Calculated properties

PBEsol on r²SCAN+rVV10 geometries run on Pca2_1 Hf₀.₅Zr₀.₅O₂ (001) slab in vacuum (8 cation layers), polarization along the c axis, alternating Hf/Zr layers, OH⁻ added to the positive side and H⁺ to the negative side, 1 of each per 26 Å² surface cell (remark: not checked against measurements) finished: specific surface energy (mean of both faces, relative to the crystal and free H2O at 0 K) = 1.20 J m-2, relative energy ΔE taking the bulk m-phase (P21/c) and isolated H₂O at 0 K as zero = 302.6 meV per cation, total energy of the corresponding bulk phase relative to the bulk m-phase (P21/c) = 55.8 meV per cation
PBEsol on r²SCAN+rVV10 geometries run on a free-standing (011) film of 5 cation layers cut from non-polar orthorhombic (Pbcn) HfO2, indexed on a 4.9 × 5.7 × 5.2 Å cell, bare (remark: not checked against measurements; it may have no barrier to the lower form; only metastable) finished: specific surface energy (mean of both faces) = 1.77 J m-2, energy with respect to the bulk monoclinic (P21/c) phase = 969.2 meV per cation, size of the vacuum-level shift from one face to the other = 0.01 eV
r²SCAN on r²SCAN+rVV10 geometries run on Pca2_1 ZrO₂ (110) slab in vacuum (12 cation layers), polar c axis, bare surfaces (remark: not checked against measurements) finished: specific surface energy (mean of both faces) = 1.66 J m-2, energy with respect to the bulk monoclinic (P21/c) phase = 370.1 meV per cation, total energy of the corresponding bulk phase relative to the bulk m-phase (P21/c) = 50.0 meV per cation, size of the vacuum-level shift from one face to the other = 0.01 eV
PBEsol on r²SCAN+rVV10 geometries run on a free-standing (001) film of 6 cation layers cut from brookite (Pbca) TiO2, indexed on a 9.2 × 5.4 × 5.1 Å cell, with 3 H2O taken up on each face per 50 Å² cell (remark: the same calculation in r2SCAN+rVV10 missed its lab check) finished: specific surface energy (mean of both faces, relative to the crystal and free H2O at 0 K) = -0.04 J m-2, binding energy per adsorbed H₂O relative to the pristine film (negative for favorable binding) = -1.115 eV